With DFT (r2SCAN), we obtain for amorphous Si82H18 at 2.229 g/cm³ (remark: a learned potential made the glass) a static dielectric constant of 13.3.